A neutral Ge-on-C antisite defect (Ge_C) (site 5 of 5) in ordered Ge0.2Si0.8C in Cm, no. 8 (30 atoms per supercell, pure elements as reference) was studied in DFT-PBE, where its formation energy equals 4.05 eV.

Within DFT-PBE, indium aluminum gallium oxide (InAlGa2O6) in R3, no. 146 is found to have an elastic constant C44 of 68.09 GPa, a highest zone-centre vibration of the computed cell of 642.1 cm⁻¹, an energy of mixing from InAl3O6 and InGa3O6 in the R3 structure of 1.177 meV/atom, a Poisson's ratio (Hill average) of 0.309, a longitudinal speed of sound in a polycrystal of 7.029 km/s and a transverse speed of sound in a polycrystal of 3.693 km/s.

Within DFT-PBE, the (110) surface of rock-salt cadmium monoxide (10.1 Å thick film) is found to have a mean distance to the nearest neighbour of 2.298 Å, a distance between the film's outermost nuclei of 8.234 Å and a shortest distance between two atoms of 2.266 Å.

Within DFT (r2SCAN), the (110) surface of TaC in F-43m (6.8 Å film) is found to have an ionization energy of 4.33 eV.

HfTiSn2O8 in Imm2 was studied in DFT (r2SCAN), where its formation energy equals -2.72 eV/atom.

A freestanding sheet of nickel titanium chloride (NiTiCl6) in R3, no. 146 (2-layer-thick film) was studied in DFT-PBEsol, where its ionization energy equals 6.87 eV.

Within MACE-MPA-0 (machine-learned potential), ordered Si0.5Ge2.5N4 in I-4, no. 82 is found to have a formation energy of -0.19 eV/atom.

The (001) surface of germanium antimonide in Fm-3m, no. 225 (11.4 Å thick film) was studied in MS2, where its density of states within about 0.2 eV of the Fermi level equals 0.452 states/eV per atom.

Within DFT-PBEsol, zinc hafnium tin oxide (Zn4HfSnO8) in F-43m, no. 216 is found to have a mean electron effective mass of 0.21 m_e.

Within PBE0@PBE, NaSrP in P-62m is found to have a calculated band gap of 2.62 eV.

A neutral As-on-S antisite (next to 1 P) in Na6AsPS8 in P-4 (32-atom cell) was studied in PBEsol+D3(BJ), where its net spin moment of the cell equals 1 μB and its largest spin moment on one atom equals 0.586 μB.

The (101) surface of copper monoxide in P42/mmc, no. 131 (7.6 Å thick film) was studied in DFT-PBEsol, where its work function equals 5.40 eV. Experiment gives CuO (tenorite, C2/c) a work function of 5.3 eV.

Within PBE+D3, a Cd atom occupying an In lattice site (Cd_In) in indium oxide bromide in Pmmn, no. 59 (1 out of 8) (remark: doubtful: the moment doesn't fit the electron count, so bands are partly filled on this k-mesh) is found to have a net spin moment of the cell of 0.563 μB and a largest spin moment on one atom of 0.065 μB.

A neutral vacancy on the C sublattice (V_C) in titanium molybdenum carbide (TiMoC2) in R-3m, no. 166 (28 atoms per supercell, pure elements as reference) was studied in RPBE (remark: doubtful: it includes the strain energy of another functional's geometry), where its formation energy equals -0.34 eV.

Within DFT-PBE, a neutral Al-on-Sc antisite defect (Al_Sc) (site 1 of 2) in ordered Sc0.6Al0.4N in C2/m, no. 12 (simulation box of 30 atoms) is found to have a calculated widest gap near the Fermi level of 0.664 eV and a calculated gap between filled and empty levels of 0.664 eV.

Within PBE+D3, a sheet of Li3AlGa2S6 in C2 (2 layers) is found to have an electron affinity of 4.47 eV.